* monoclinic HfO2, pair made of a substitutional Lu impurity at the Hf site and a substitutional S impurity at the O site, charge +1, on the O site with 3 Hf at 2.04 to 2.14 Å, atom: O with 1 S at 1.72 Å, 2 Hf at 2.14 to 2.49 Å and 1 Lu at 2.21 Å, 1.7 Å from the defect: r²SCAN ΔSCF (remark: such values missed their lab check) O 1s binding energy shift with respect to the corresponding site in the pristine bulk 2.07 eV, O 1s core-level binding energy shift relative to the average over O sites in the perfect crystal 1.83 eV, O 1s BE shift due to initial-state effects, relative to the same lattice site in the pristine bulk 2.24 eV, final-state contribution to the O 1s core-level shift relative to the same site in the perfect crystal -0.17 eV
* amorphous InGa3Zn2O8 capped with amorphous HfO2, O atom (bonded to 2 Ga at 1.80 to 1.91 Å and 1 Zn at 1.95 Å; 2.7 Å from the defect's centre; 5.6 Å into the amorphous InGa3Zn2O8 from the other interface) at an O vacancy with added N (charge 0; spin moment 1 μB; 6.4 Å into the amorphous InGa3Zn2O8 from the interface) in a stack: HSE06 ΔSCF (remark: atoms' shifts narrowly missed their lab check; one small model of the interface; the mean of any spin-split line) O 1s BE shift vs. the same atom without the defect -0.03 eV
* MgO, pair made of a vacancy on the O sublattice and interstitial H, charge +1, atom: O with 6 Mg at 2.08 to 2.14 Å, 2.9 Å from the defect: PBEsol ΔSCF on r²SCAN geometries (remark: such values missed their lab check; the H fills the vacancy) O 1s core-level shift relative to the perfect crystal 0.44 eV
* alpha-quartz SiO2, pair made of a substitutional S impurity at the O site and a substitutional Zr impurity at the Si site, charge +2, atom: O with 1 Si at 1.71 Å, 1 S at 1.78 Å and 1 Zr at 2.15 Å, 1.6 Å from the defect: PBEsol ΔSCF on r²SCAN geometries (remark: such values missed their lab check) O 1s core-level shift relative to the perfect crystal 2.92 eV
* amorphous InGaZn4O7 capped with amorphous Al2O3, O atom (bonded to 3 Al at 1.79 to 1.93 Å; 3.6 Å into the amorphous Al2O3 from the interface) in a stack: PBEsol ΔSCF on HSE06 geometries (remark: atoms' shifts narrowly missed their lab check; one small model of the interface) O 1s chemical shift from the average binding energy in the bulk-like region of the amorphous Al2O3 0.20 eV, initial-state contribution to the O 1s core-level shift relative to the mean line inside the amorphous Al2O3 0.31 eV, final-state term of ΔEB(O 1s) relative to the mean line inside the a-Al2O3 -0.11 eV
* amorphous In-Ga-Zn oxide (In:Ga:Zn = 4:2:3), O atom (neighbours Ga at 1.93 Å (which has 5 O), In at 2.12 Å (6 O), In at 2.27 Å (5 O), Zn at 2.31 Å (4 O); 2.5 Å from the defect) at an O vacancy with one H 2.8 Å away (charge -1; as H on metal; the missing O was bonded to 3 In; the metals nearest to the vacant site are In at 1.9 Å, In at 2.0 Å, In at 2.5 Å, In at 3.1 Å and In at 3.2 Å): LAK ΔSCF on r²SCAN geometries (remark: not checked against measurements; a learned potential made the glass; metals trap two of the electrons, and in HSE06 such forms are almost never as stable as charge +1; without the cell's charged background, about 0.2 eV higher per unit of positive charge) ΔEB(O 1s) with respect to the pristine-film O average -0.51 eV
* amorphous SiO2 on amorphous InGaZnO4 (model 2), O atom (bonded to 1 H at 0.97 Å, 1 Ga at 1.83 Å and 1 In at 2.23 Å; bonded to the added H; 2.0 Å into the amorphous InGaZnO4 from the interface) at an O vacancy with added H (charge +3; 2.4 Å into the amorphous InGaZnO4 from the interface) in a stack: HSE06 ΔSCF (remark: atoms' shifts narrowly missed their lab check; one small model of the interface; includes a wider rearrangement of the stack; an unsure alignment; atoms move off their sites; the passivant doesn't stay bonded at the defect) O 1s XPS peak shift toward higher binding energy from the average position inside the amorphous InGaZnO4 before the defect is introduced 2.03 eV
* amorphous In-Ga-Zn oxide (In:Ga:Zn = 10:1:1), O atom (of those within 4 Å) whose 1s level changes most at interstitial H (charge -1): r²SCAN ΔSCF (remark: not checked against measurements; a learned potential made the glass; without the cell's charged background, about 0.2 eV higher per unit of positive charge; some sites aren't minima in HSE06; some sites include a lasting rearrangement of the glass; most sites probably have a lower form) mean O 1s core-level binding-energy shift over 28 sites (relative to the O mean in the defect-free film) -0.12 eV, lowest O 1s core-level shift among 28 sites, relative to the mean O 1s binding energy of the defect-free film -0.83 eV, shift in O 1s core-electron binding energy (ΔCEBE) from the O average of the film without defects, maximum of 28 sites 0.77 eV, mean O 1s binding energy of the 10 sites bound to 3 In minus that of all O atoms in the defect-free film -0.51 eV, mean O 1s binding-energy shift of the 6 sites coordinated by 3 In and 1 Ga, referenced to the mean for O in the defect-free film 0.24 eV, mean O 1s binding energy of the 4 sites bound to 4 In minus that of all O atoms in the defect-free film 0.19 eV
* hydroxylated hexagonal La2O3(0001), with 10.0 OH per nm², surface O atom (bonded to 3 La, and to Al of the adsorbate; 0.3 Å below the adsorbate-free surface's top heavy atom) beside the adsorbed product of the step O-AlMeCl* + H2O → O-AlCl(OH)* + CH4 (earlier: AlMe2Cl monomer binds at O-H and loses Me as CH4), coverage 0.83 per nm²: r²SCAN ΔSCF on r²SCAN+rVV10 geometries (remark: its lab check passed, but had no case like this; one of several forms of this termination; the surface is metastable, as it has a lower form; the substrate's O line converged slowly; the product may have lower forms; a little less sure, as it converged slowly) O 1s relative binding energy (substrate line set to zero) 0.74 eV, final-state (screening) contribution to the O 1s binding energy shift from the substrate line 0.75 eV
* amorphous Ga-Zn-O with Ga:Zn = 1:1, O atom (neighbours Ga at 1.92 Å (which has 4 O), Ga at 1.94 Å (4 O), Ga at 2.02 Å (4 O), Zn at 2.05 Å (4 O); 3.96 Å from the defect) at an O vacancy (charge +2; the missing O was bonded to 2 Ga and 1 Zn; nearest metals Ga at 2.0 Å, Ga at 2.1 Å, Zn at 2.5 Å, Ga at 3.3 Å and Ga at 3.4 Å): LAK ΔSCF on r²SCAN geometries (remark: not checked against measurements; a learned potential made the glass; without the cell's charged background, about 0.2 eV higher per unit of positive charge) ΔEB(O 1s) with respect to the pristine-film O average 1.00 eV
* amorphous SiO2 capped with amorphous Hf0.5Zr0.5O2, O atom (bonded to 2 Hf at 2.05 to 2.21 Å and 2 Zr at 2.14 to 2.83 Å; 4.9 Å from the defect's centre; 2.8 Å into the amorphous Hf0.5Zr0.5O2 from the interface) at an O vacancy (charge +2; 5.6 Å into the amorphous Hf0.5Zr0.5O2 from the interface) in a stack: r²SCAN ΔSCF on HSE06 geometries (remark: atoms' shifts narrowly missed their lab check; one small model of the interface; includes a wider rearrangement of the stack) O 1s BE shift vs. the same atom without the defect 0.25 eV
* amorphous Al2O3 capped with amorphous ZrO2, O atom (bonded to 3 Al at 1.76 to 1.90 Å; 2.8 Å from the defect's centre; 2.7 Å into the amorphous Al2O3 from the interface) at an O vacancy (charge +2; 4.2 Å into the amorphous Al2O3 from the interface) in a stack: HSE06 ΔSCF (remark: atoms' shifts narrowly missed their lab check; one small model of the interface; includes a wider rearrangement of the stack) O 1s BE shift vs. the same atom without the defect 0.95 eV
* amorphous In-Ga oxide (In:Ga = 1:5), O atom (neighbours Ga at 1.81 Å (which has 4 O), Ga at 1.84 Å (4 O), Ga at 2.04 Å (3 O); 2.94 Å from the defect) at an O vacancy (charge 0; the missing O was bonded to 4 Ga; nearest metals Ga at 1.5 Å, Ga at 2.0 Å, Ga at 2.3 Å, Ga at 2.4 Å and Ga at 3.3 Å): HSE06 ΔSCF on r²SCAN geometries (remark: not checked against measurements; a learned potential made the glass) ΔEB(O 1s) with respect to the pristine-film O average 0.06 eV
* hexagonal BN, pair made of antisite N on the B sublattice and a substitutional O impurity at the N site, at the measured lattice, charge +1, atom: O with 2 B at 1.38 Å, part of the defect: PBEsol ΔSCF on r²SCAN geometries (remark: such values missed their lab check) O 1s binding energy minus that of oxygen substituting for nitrogen in charge state +1 -3.13 eV
* amorphous In-Ga-Zn-O (In:Ga:Zn = 2:1:3), O atom (neighbours Zn at 1.91 Å (which has 4 O), Zn at 1.91 Å (4 O), In at 2.02 Å (5 O)), pristine structure from quench run 5: LAK ΔSCF on r²SCAN geometries (remark: not checked against measurements; a learned potential made the glass) ΔEB(O 1s) with respect to the pristine-film O average -0.57 eV
* single-layer WS2 with an amorphous HfO2 overlayer, O atom (bonded to 3 Hf at 2.09 to 2.18 Å; 1.1 Å from the defect's centre; 1.9 Å into the amorphous HfO2 from the interface) at an O vacancy (charge +2; 1.1 Å into the amorphous HfO2 from the interface) in a stack: PBEsol ΔSCF on HSE06+D3(BJ) geometries (remark: atoms' shifts narrowly missed their lab check; one small model of the interface; atoms move off their sites; the defect has rebonded away from its first site) O 1s BE shift vs. the same atom without the defect 1.02 eV, initial-state O 1s binding energy shift relative to the same atom in the defect-free structure 1.05 eV, O 1s ΔBE, final-state part (with defect minus without, same atom) -0.03 eV